First-principles data

Crystal, Symmetry, System, Functional, Remark, Top optical phonon [cm-1]
Rh4AgLi, #47, applied [010]–[001] shear of +1.2%, HSE06, without LO-TO splitting, 542
Ir2Co5NiGe4, #42, -, r²SCAN, doubtful; without LO-TO splitting, 334
Pd4Ag, #166, -, PET-OMat-S (machine-learned potential), without LO-TO splitting, 200
ScAg3As2O8, #12, -, r²SCAN, without LO-TO splitting, 855
Y3PdMg2, #123, -, r²SCAN, without LO-TO splitting, 233
Al2S3, #109, -, PBEsol, without LO-TO splitting, 534
ScSbO3, #12, -, PBEsol, without LO-TO splitting, 566
BaGeAs2O8, C2/m, +0.5% biaxial strain in the (001) plane, r²SCAN, without LO-TO splitting, 931
GeAs2S4, #166, -, r²SCAN+rVV10, without LO-TO splitting, 325
NbIrCoAl, #216, -, r²SCAN, without LO-TO splitting, 299
Pb2GeSn, #166, -, PET-MAD-S 1.6 (machine-learned potential), without LO-TO splitting, 238
H3F2, #1, P = 6 GPa, LDA, without LO-TO splitting, 4105
SrSbAsO6, P312, -, SevenNet-0 (machine-learned potential), without LO-TO splitting, 670
GaAlBAs3, P3m1, -, SevenNet-0 (machine-learned potential), without LO-TO splitting, 534
GaAl2As2Sb, #119, [100] axis strained uniaxially by +2.25%, r²SCAN, without LO-TO splitting, 367
MnAl5, #189, -, PET-OMat-S (machine-learned potential), without LO-TO splitting, 415